{"formula": "T2-MgAl2C2", "sg": "P-3m1", "xc": "r2SCAN meta-GGA", "highest polar longitudinal frequency [cm-1]": 839}
{"formula": "molybdenite (MoS2)", "sg": "P63/mmc", "xc": "r2SCAN meta-GGA", "band edge's slope at 300 K (valence edge at a fixed lattice) [meV/K]": 0.00, "band edge's zero point shift (valence edge at a fixed lattice) [meV]": 2, "band edge's shift at 300 K (valence edge at a fixed lattice) [meV]": 2}
{"formula": "SrSnSi3O9", "sg": "P-6c2", "case": "T = 600 K", "xc": "r2SCAN meta-GGA", "frequency below which heat is carried (50%) [cm-1]": 56, "frequency below which heat is carried (90%) [cm-1]": 323}
{"formula": "Ba5As2OSe", "sg": "Cmc21", "xc": "r2SCAN+rVV10", "spontaneous polarisation [μC/cm²]": 11.6, "switching barrier upper bound [meV/atom]": 31.5, "polar well depth upper bound [meV/atom]": 31.5, "ideal switching field upper bound [MV/cm]": 46.0, "non-polar reference's energy above the crystal [meV/atom]": 31.5}
{"formula": "Cu2CdGeTeSe3", "sg": "Cm", "case": "T = 300 K", "xc": "r2SCAN+rVV10", "cubic forces at classical thermal displacements percent of harmonic": 22, "four phonon percent of heat carrying phonons scattering": 16, "tunnelling percent of conductivity": 3}
{"formula": "AgCuIn2S4", "sg": "I-42m", "xc": "r2SCAN+SOC", "remark": "The undoped crystal's own electrons and holes change the coefficient by 10 μV/K or more up to 10¹⁹ per cm³ at 600 K and up to 10²⁰ at 900 K, and the second set's often at heavier doping and lower temperature too. Those values, of which some even have their sign reversed, hang on the gap, and on giving electrons and holes the same relaxation time. r2SCAN usually makes a gap too narrow. HSE06 gives these bands a gap of 1.09 eV", "undoped Seebeck coefficient with scattering by density of states (300 K) [μV/K]": -467, "undoped Seebeck coefficient with scattering by density of states (600 K) [μV/K]": -216, "undoped Seebeck coefficient with scattering by density of states (900 K) [μV/K]": -140}
{"formula": "Ruddlesden-Popper Ba2SnO4", "sg": "I4/mmm", "xc": "r2SCAN meta-GGA", "Frohlich coupling (hole)": 4.5, "Frohlich coupling (electron)": 2.0}
{"formula": "K2Sb4O11", "sg": "C2/m", "xc": "r2SCAN meta-GGA", "mean on site force constant (K) [N/m]": 16, "mean on site force constant (Sb) [N/m]": 598, "mean on site force constant (O) [N/m]": 243}